DFT results

| Formula | Functional | Spacing [Å] |
|---|---|---|
| W (110) deposited on LaScO3 (100) | r²SCAN+rVV10 | 1.61 |
| Ni (001) deposited on PbWO4 (101) | r²SCAN+rVV10 | 1.94 |
| Au (001) deposited on polar orthorhombic hafnia-structured ZrO2 (100) | r²SCAN+rVV10 | 2.23 |
| Tl (0001) deposited on ZrC (110) | r²SCAN+rVV10 | 2.36 |
| Co (0001) deposited on β-silicon nitride-structured Si3N4 (10−10) | r²SCAN+rVV10 | 1.80 |
| CoAl(110) on SrF2(110) (fluorite structure) | r²SCAN+rVV10 | 2.24 |
| Ir (111) deposited on Ca-ended CaZrO3 (010) | r²SCAN+rVV10 | 2.28 |
| Al3Sc (111) deposited on LaScO3 (001) | r²SCAN+rVV10 | 1.64 |